According to r2SCAN+rVV10, a Bi_Te center in ordered Mg0.75Cd0.25Te (P-43m, No. 215) (atomically ordered alloy) has a net atomic charge of Bi from Bader analysis, defect charge state +3 of -0.07 e, a net atomic charge of Bi from Bader analysis, defect charge state +2 of -0.53 e, a net atomic charge of Bi from Bader analysis, defect charge state +1 of -0.81 e, a net atomic charge of Bi from Bader analysis, defect charge state 0 of -1.16 e and a net atomic charge of Bi from Bader analysis, defect charge state -1 of -1.63 e.